According to DFT-LDA, rhenium on the copper site (Re_Cu) in cubic Pt7Cu [Fm-3m, cubic] (substitution level 1/4) (remark: doubtful) has a near-Fermi-level density of states (DOS, window half-width ≈ 0.4 eV) of 1.171 states/eV per atom.